1. clean monoclinic HfO₂(1̄11) surface, one impact of a neutral 5 eV H atom, normal incidence, impact parameters 0.80 Å to O (1.2 Å deep) and 1.59 Å to Hf (1.2 Å deep), slab at 0 K, depth measured from the topmost host atom, positive inward: r2SCAN molecular dynamics (remark: one trajectory, not a mean) distance from the projectile to its nearest atom (at 14.6 fs) 1.35 Å, distance from the projectile to its nearest atom (at 17.1 fs) 1.46 Å, distance from the projectile to its nearest atom (at 31.1 fs) 1.40 Å, distance from the projectile to its nearest atom (at 46.7 fs) 0.91 Å, distance from the projectile to its nearest atom (at 87.5 fs) 1.46 Å, distance from the projectile to its nearest atom (at 152.1 fs) 2.08 Å